| Compound | Theory | Remark | Work function of the parted electrode [eV] | Unrelaxed work of separation [J/m²] |
|---|---|---|---|---|
| Bi/a-ZrO2 interface | r²SCAN | a learned potential made the glass | 4.057 | 0.198 |